a C dangling bond (backed by three Si, a C adatom over a second-layer C) with added H near the interface of nitrided SiO2 on the polar faces of 4H-SiC, 0.4 Å into the amorphous SiO2 from interface 1, the Si face, (0001), of 4H-SiC against nitrided SiO2 / TASK (remark: one site in one model; shallow levels aren't counted; a lower structure may be missing) / stable net charge throughout the forbidden gap of the 4H polytype of SiC 0.00 e